DFT results

Si: silicon with 2 B, 1 F and 1 H added, and 1 Si removed, in charge state −1, structure 87a6b8 by PBEsol → energy relative to the starting structure -1.37 eV